PET-OMat-S (machine-learned potential) predicts that ordered Y2HfAs1.5P1.5 (Cm) has a volume of 21.8 Å³/atom.

r2SCAN+D3(BJ)-ATM predicts that Ba4N2HBr (R-3m) has a volume of 26.3 Å³/atom.